Computed values

| formula | symmetry | theory | optical dielectric constant (real part, 633 nm) | absorptive part ε_2 of the complex permittivity for 633 nm light |
|---|---|---|---|---|
| Zr3AuP | Cmcm | r²SCAN | -5.6 | 17 |
| hexagonal AlCu₃Y₂ | P6₃/mmc, hexagonal | r²SCAN | -5.6 | 20 |
| orthorhombic Sn₂Ga₉In₃ | Immm, orthorhombic | r²SCAN | -43 | 30 |
| orthorhombic Pt₃ZrSc₂ | Cmmm, orthorhombic | r²SCAN | -6.7 | 8.0 |
| orthorhombic Ga₅Ir₂Ca | Immm, orthorhombic | r²SCAN | -1.7 | 16 |
| hexagonal Ga₆Zr₂Y | P6/mmm, hexagonal | r²SCAN | 3.6 | 21 |
| Ca2Ir | I4/mcm | r²SCAN | 0.13 | 11 |
| rhombohedral GaRhNi₂Sc₄ | R3̄m, rhombohedral | r²SCAN | 0.76 | 10 |
| Ca3Cu9Al2 | Immm | r²SCAN | -9.6 | 9.0 |
| YRhAl2 | Cmcm | r²SCAN | -3.9 | 17 |
| Y4AuTe3 | Cmmm | r²SCAN+rVV10 | 3.1 | 7.6 |
| rhombohedral Cu₂RhMg₂ | R3̄m, rhombohedral | r²SCAN | -12 | 15 |
| tetragonal RhCaP | I4₁md, tetragonal | r²SCAN | -3.3 | 16 |
| tetragonal Ir₅ZrP | P4/mmm, tetragonal | r²SCAN | 3.9 | 18 |
| HoPd2Si | Pnma | r²SCAN | 3.1 | 23 |
| tetragonal Rh₃Fe₂Mn | P4/mmm, tetragonal | r²SCAN | 8.2 | 34 |
| orthorhombic Al₄La₃ | Immm, orthorhombic | r²SCAN | 1.9 | 21 |
| orthorhombic Ru₂CaC₂ | Fddd, orthorhombic | r²SCAN | 12 | 20 |
| Ca2PdPtZn | Imm2 | r²SCAN | -2.3 | 9.8 |
| orthorhombic AlY₂ | Cmcm, orthorhombic | r²SCAN | 3.1 | 24 |
| tetragonal Sn₂Pt₂Rh₄B | I4/mmm, tetragonal | r²SCAN | -2.8 | 33 |
| rhombohedral Zn₅Cu₁₂Ba₂ | R3̄m, rhombohedral | r²SCAN | -15 | 12 |
| La5Pb3P | P63/mcm | r²SCAN | 8.5 | 17 |
| hexagonal Ga₆Cu₄Ca | P6̄m2, hexagonal | r²SCAN | -19 | 25 |
| tetragonal GaRu₂P | P4/mmm, tetragonal | r²SCAN | 13 | 14 |
| tetragonal Ga₁₂AgSc₃ | P4/mmm, tetragonal | r²SCAN | -20 | 36 |
| tetragonal Pd₉Hf₂Ca | P4/mmm, tetragonal | r²SCAN | 23 | 29 |
| hexagonal In₂Ag₃Ca | P6₃/mmc, hexagonal | r²SCAN | -11 | 23 |
| tetragonal PdRuSrAs₂ | I4̄m2, tetragonal | r²SCAN | 0.73 | 13 |
| tetragonal In₁₆Ni₃Y₄ | P4/mmm, tetragonal | r²SCAN | -4.2 | 32 |
| rhombohedral Am₂ON | R3̄m, rhombohedral | r²SCAN | 4.1 | 6.2 |
| tetragonal AuPdLaSi₂ | I4̄m2, tetragonal | r²SCAN | 0.59 | 14 |